Crystal; Symmetry; Case; Theory; Remark; Result
tetragonal strontium hafnate; No. 140; Hf-site Ir, 1 out of 8; LDA; -; "total spin moment ms of the cell 1 μB; largest atomic spin magnetic moment 0.562 μB"
delafossite CuYO2; No. 166; Y-site Ba, 1 out of 7; LDA+U; -; "total spin moment ms of the cell 1 μB; largest atomic spin magnetic moment 0.128 μB"
ZrBa6S8; No. 225; S-site As (5-fold site), 1 out of 16; PBEsol+SOC; -; "total spin moment ms of the cell 0.992 μB; largest atomic spin magnetic moment 0.293 μB; highest atom-resolved orbital moment mL in absolute value 0.109 μB"
EuBrI; No. 62; neutral vacant Br site, 24 atoms per supercell; r2SCAN; -; "total spin moment ms of the cell 57 μB; largest atomic spin magnetic moment 6.656 μB"
AuRbCsP; No. 11; neutral vacant Rb site, 32 atoms per supercell; r2SCAN+D4; doubtful: the moment doesn't fit the electron count, so bands are partly filled on this k-mesh; "total spin moment ms of the cell 0.870 μB; largest atomic spin magnetic moment 0.084 μB"
GdAlO3; R-3c; neutral Gd-on-Al antisite, 40-atom cell; PBEsol; -; "total spin moment ms of the cell 63 μB; largest atomic spin magnetic moment 6.785 μB"
FrLiWO4; I-4; neutral Fr vacancy, 28-atom cell; PBEsol; -; "total spin moment ms of the cell 1.001 μB; largest atomic spin magnetic moment 0.069 μB"
MgBa2P2; No. 36; neutral vacant Ba site (9-fold site), 30 atoms per supercell; r2SCAN+D3(BJ)-ATM; doubtful: the moment doesn't fit the electron count, so bands are partly filled on this k-mesh; "total spin moment ms of the cell 1.833 μB; largest atomic spin magnetic moment 0.364 μB"
TiIn2CaO6; No. 146; neutral Ca self-interstitial, 40 atoms per supercell; WC; doubtful: the moment doesn't fit the electron count, so bands are partly filled on this k-mesh; "total spin moment ms of the cell 1.527 μB; largest atomic spin magnetic moment 0.675 μB"
ordered Sn0.0625Ge0.875Si0.0625; No. 160; neutral vacant Ge site (site 4 of 14), 48 atoms per supercell; PBEsol; doubtful: the moment doesn't fit the electron count, so bands are partly filled on this k-mesh; "total spin moment ms of the cell 0.628 μB; largest atomic spin magnetic moment 0.056 μB"
NbKRb2O4; No. 121; neutral interstitial H, 32 atoms per supercell; r2SCAN; doubtful; "total spin moment ms of the cell 0.185 μB; largest atomic spin magnetic moment 0.007 μB"
PdRaO3; No. 186; neutral vacant Pd site, 30 atoms per supercell; TASK; -; "total spin moment ms of the cell 3.994 μB; largest atomic spin magnetic moment 0.452 μB"